DFT results

Calculations on randomly placed N vacancies in TaN (P-6m2) (11.8 per 100 lattice sites, or 24% of the N sites) with LDA on PBEsol geometries yield an electronic density of states at the Fermi energy, N(EF) of 0.29 states/(eV atom).
With r2SCAN meta-GGA, we obtain for a freestanding [100]-oriented nanowire, 0.44 nm in diameter, of tantalum monoarsenide (TaAs) (I41md) (wire stoichiometry TaAs2, 3 atoms in the 1D unit cell) (remark: the relaxation wasn't fully converged; magnetic here, unlike the bulk, perhaps spuriously) an electronic density of states at the Fermi energy, N(EF) of 0.497 states/(eV atom).
With PBEsol on rescaled r2SCAN geometries, we obtain for a freestanding 1.84-nm-thick (111)-oriented thin film of cobalt disilicide (CoSi2) (Fm-3m) (18-atomic-layer slab, Si-terminated on both sides, unrelaxed spacing of 0.77 Å to the subsurface Co layer, ordered N adlayer of 8.2 atoms/nm² on the top surface) a N(EF) per atom of the conductor of 0.387 states/(eV atom).
With RPBE on rescaled r2SCAN geometries, we obtain for a freestanding 0.78-nm-thick (001)-oriented thin film of tungsten silicide (WSi2) (I4/mmm) (atomic layers: 6, termination: Si on W (both surfaces), as-cut outer layer spacing: 1.29 Å) an electronic density of states at the Fermi energy, N(EF) of 0.724 states/(eV atom).
Calculations on a random distribution of interstitial oxygen in ruthenium monoaluminide (RuAl) (Pm-3m) (11.8 for every 100 atomic sites of the perfect crystal) with DFT (PBEsol) yield an electronic density of states at the Fermi energy, N(EF) of 0.53 states/(eV atom).
Calculations on a free-standing 1.86 nm thick (111) film of NiSi2 (Fm-3m) (18 atomic layers, both faces Si-terminated and cut 0.78 Å above the next Ni layer) with r2SCAN meta-GGA yield an electronic density of states at the Fermi energy, N(EF) of 0.274 states/(eV atom).
Calculations on a freestanding [110]-oriented nanowire, 0.78 nm in diameter, of niobium monophosphide (NbP) (I41md) (wire stoichiometry Nb7P7, 14 atoms in the 1D unit cell) with r2SCAN meta-GGA (remark: magnetic here, unlike the bulk, perhaps spuriously) yield an electronic density of states at the Fermi energy, N(EF) of 0.402 states/(eV atom).
Calculations on randomly placed Ti vacancies in TiC (Fm-3m) (12.0 per 100 lattice sites, or 24% of the Ti sites) with r2SCAN on PBEsol geometries (remark: many defects may have changed form on relaxing; some light atoms bonded to each other; not fully relaxed) yield an electronic density of states at the Fermi energy, N(EF) of 0.26 states/(eV atom).